Computed values

crystal; space group; system; functional; EB referred to the Fermi level [eV]; BE shift [eV]; initial-state component of the XPS chemical shift [eV]; final-state contribution to the core-level shift [eV]
WP2; Cmc21; W 4f core level, reference: tungsten, in space group 229; DFT-r2SCAN; 31.40; 0.00; 0.03; -0.03
TiAl3-type InPd3; I4/mmm, No. 139; In 3d core-level photoemission, reference: indium, in space group 139; DFT-r2SCAN; 443.54; -0.36; -0.55; 0.19